Compound	Symmetry	System	Theory	Remark	Result
HgPb3S4	P-43m	-	hybrid DFT (HSE06)	-	ΔHf -0.3 eV atom⁻¹
HgCd3S2Se2	R3m, No. 160	+2% biaxial strain in the (10-10) plane	optB88-vdW	doubtful: the gap is so narrow that the bands may be crossed or inverted	computed band gap Eg 0.0 eV
SnW2P	P4mm, No. 99	-	DFT (r2SCAN)	-	electronic density of states near the Fermi level (within about 0.2 eV) 0.515 states/eV per atom; avg. Fermi velocity vF 4.010 10⁵ m/s
Bi2InO4Br	P4/mmm, No. 123	-	DFT (LDA)	-	lowest zone-center optical phonon frequency (negative if imaginary) 43.55 cm-1
VTaGe2Si2	Amm2, No. 38	-	PET-MAD-S 1.6 (machine-learned potential)	-	V/N 14 Å³/atom
YSc3Ge4	Cm	-	AM05	-	ΔHf -0.9 eV atom⁻¹
NiPdGe	P4/nmm, No. 129	-	PET-OMat-S (machine-learned potential)	-	lowest zone-center optical phonon frequency (negative if imaginary) 93.14 cm-1
AuCs2As	Cmcm, No. 63	-	WC	-	direction-averaged hole mass mh (harmonic mean) 0.920 mₑ
In2BaS2Se2	Cccm, No. 66	-	DFT (r2SCAN)	-	V/N 30 Å³/atom
AlTiHf2C4	Pmmm, No. 47	-	DFT-PBEsol	-	compression modulus 227 GPa
ordered Nb0.25Ta0.75	Immm, No. 71	at 8 GPa	hybrid DFT (HSE06)	-	electronic density of states near the Fermi level (within about 0.2 eV) 1.017 states/eV per atom; avg. Fermi velocity vF 5.466 10⁵ m/s
Ag4Mg2Si2SeS7	Pm, No. 6	-	DFT-PBEsol	doubtful	direction-averaged hole mass mh (harmonic mean) 0.753 mₑ